Calculated properties

Formula; Symmetry; Functional; Volume [Å³/atom]
Co6La12Sn; Im-3, No. 204; r²SCAN; 28
ordered LiTaIrGa0.5Al0.5; P-4m2, No. 115; r²SCAN; 14
Br2ClSrTl; Cmcm, No. 63; r2SCAN+rVV10; 33
BeP; C2/m, No. 12; r²SCAN; 15
Al5Ba2GaSr3; P-6m2, No. 187; r²SCAN; 30
AcSb3S6; P21/m; r2SCAN+rVV10; 26
Co3GeSe5; P2/m, No. 10; r²SCAN; 17
Ca2GeRh2; Fdd2, No. 43; r²SCAN; 21
Y3Ag2Al3; Cmcm; r²SCAN; 22
LaCoRhSn2; P4/nmm; r²SCAN; 21
Bi2F11Fe; Ibam, No. 72; r2SCAN+U; 15
Bi2Ca3Rh; Pnma, No. 62; r2SCAN+rVV10; 28
Ag4GeMg3; I4/mmm, No. 139; r²SCAN; 18
Cl10IrY6; P-1, No. 2; r2SCAN+rVV10; 27
Nb2PtS4Se2; C2/m, No. 12; r2SCAN+rVV10; 20
As2HgK2Rb2; R-3m, No. 166; r2SCAN+rVV10; 40
Hf4NbRh3; Pmmm; r²SCAN; 18
Pd2Se3; C2/m, No. 12; r²SCAN; 22
BaNiIrSi2; I-4m2; r²SCAN; 20
Rh2ZnB; R3m; r²SCAN; 12
PSn2; Cmcm, No. 63; r²SCAN; 24
Nb5Pt3; Cmmm, No. 65; r²SCAN; 17
Y6GaP2Se3; C2/m; r²SCAN; 24
CaAuInAl; Amm2; r²SCAN; 22